Calculated properties

crystal; space group; case; measured; method; remark; result
rhombohedral In6GaN7; R-3; Hg_In, 1 out of 12; -; r2SCAN+SOC; doubtful: it includes the strain energy of another functional's geometry; substitution energy 3.2 eV
Cd2Zn3Hg3S6Se2; P1; -; -; Stillinger-Weber (force field); -; "transverse speed of sound in a polycrystal 2.192 km/s; elastic Debye temperature 254.3 K"
B2 RuAl; Pm-3m; Mo substituting for Al, 1 in 16; -; LAK; -; density of states within about 0.4 eV of the Fermi level 0.663 states/eV per atom
tetragonal Nb2IrSi2; P4/mbm; -; -; rMGGAC; -; density of states within about 0.2 eV of the Fermi level 0.766 states/eV per atom
half-Heusler ZrIrAs; -; As_Zr×, 48-atom cell, chemical potentials of the pure elements; -; r²SCAN; -; formation energy 2.9 eV
cubic TaGe; F-43m; -; -; HSE12s; -; computed band gap 0.0 eV
monoclinic Hf3WAl8; Cm; V_Hf× (next to 12 Al, 1 Hf and 3 W), 36-atom cell, chemical potentials of the pure elements; -; PBEsol; -; formation energy 2.6 eV
cubic IrPTe; P213; -; -; TPSS; doubtful: it includes the strain energy of another functional's geometry; formation energy -0.4 eV/atom
KBa4Bi3O; I4/mcm; neutral Ba vacancy (site 2 of 2), 36-atom cell; -; r²SCAN; -; "mean outward shift of the defect site's first shell of neighbours 0.737 Å; largest shift of a host atom 0.737 Å"
tetragonal MnFePt4Ga2; P4/mmm; Os_Fe, 1 out of 4; -; PET-OMat-S (machine-learned potential); -; substitution energy 1.5 eV
tetragonal CaMoO4; I41/amd; vanadium-on-molybdenum substitution, 1 out of 6; -; r²SCAN; -; substitution energy 1.1 eV
monoclinic SrAs3; C2/m; -; -; r²SCAN; -; "reflectance at 589 nm 38.09 %; refractive index at 589 nm 3.962; extinction coefficient at 589 nm 0.989; refractive index at 193 nm 1.482; extinction coefficient at 193 nm 2.195"
orthorhombic In4Ga3AlN8; Cmm2; C_N (next to 3 Ga and 1 In), 1 out of 16; -; r²SCAN; -; substitution energy 3.3 eV
rhombohedral La3YO6; R-3; -; -; DD-r2SCANH; -; "computed widest gap near the Fermi level 6.372 eV; computed gap between filled and empty levels 6.372 eV"
tetragonal CuO (100); I4/m; 6.8-Å-thick slab; -; HSE06; -; computed band gap 0.0 eV
perovskite GdCrO3; -; F_O (4-fold site), 1 out of 24; -; r²SCAN; not the ground state; "net spin moment of the cell 81 μB; largest spin moment on one atom 6.934 μB"
tetragonal LaPd6Bi; P4/mmm; -; -; HLE17; -; density of states within about 0.4 eV of the Fermi level 0.411 states/eV per atom
hexagonal V4GeSiN2 (11-20); P-6m2; 4.4-Å-thick slab; -; r²SCAN; -; "mean distance to the nearest neighbour 2.047 Å; distance between the film's outermost nuclei 3.264 Å; shortest distance between two atoms 1.846 Å"
rhombohedral Sc2InS; R3m; -; -; rev-vdW-DF2; -; "density of states within about 0.2 eV of the Fermi level 0.581 states/eV per atom; mean Fermi velocity 3.397 10⁵ m/s"
orthorhombic Ca2CuO3; Immm; Mg_Ca, 1 out of 10; -; r²SCAN; -; density of states within about 0.4 eV of the Fermi level 0.127 states/eV per atom
tetragonal Mg5LaY2 (100); I4/mmm; 7.9-Å-thick slab; -; HSE06; -; density of states within about 0.2 eV of the Fermi level 0.863 states/eV per atom
orthorhombic Nb2WGe6; C222; -; -; mBEEF; -; volume 15 Å³/atom
Ba2MgAu4Si3; P-4m2; neutral Si vacancy (4-fold site), 40-atom cell, from the pure elements; -; r2SCAN+SOC; doubtful: it includes the strain energy of another functional's geometry; formation energy 1.1 eV
HfAuIn; F-43m; Cd substituting for Au, 1 in 16; -; r2SCAN+D3(BJ)-ATM; -; "computed widest gap near the Fermi level 0.440 eV; computed gap between filled and empty levels 0.000 eV"
MgMnGe; -; (100) film, about 8 Å thick, with Zn for the outermost Mg; -; r²SCAN; -; magnetic moment 1.1 μB/atom
monoclinic Ni3Cu; C2/m; Fe_Ni (next to 4 Cu and 8 Ni), 1 out of 27; -; PET-OMat-S (machine-learned potential); -; substitution energy -0.2 eV
orthorhombic NiPt3TiSi3; Cmm2; -; -; r²SCAN; -; volume 14 Å³/atom
rhombohedral InSe; -; Fe_Se (site 1 of 2), 1 out of 14; undoped InSe (rhombohedral, R3m): band gap 1.32 eV (indirect); HSE06; -; "computed widest gap near the Fermi level 0.797 eV; computed gap between filled and empty levels 0.000 eV; net spin moment of the cell 4 μB; largest spin moment on one atom 3.333 μB"
orthorhombic Ag2CrGaF8; Cmmm; -; -; LDA; -; largest spin moment on one atom 2.968 μB
GaAl5As3Sb3; Pm; neutral As-on-Al antisite (site 3 of 5), 48-atom cell, from the pure elements; -; r²SCAN; -; formation energy 2.2 eV
orthorhombic AgGaS2 (100); Pmn21; 5.8-Å-thick slab; -; PBEsol; -; ionization potential 5.9 eV
hexagonal Fe3GaGe2; P6/mmm; V_Ge×, 36-atom simulation cell; -; PBEsol; -; "density of states within about 0.4 eV of the Fermi level 0.602 states/eV per atom; spin polarisation near the Fermi level -46.39 %; net spin moment of the cell 28.38 μB; largest spin moment on one atom 1.752 μB"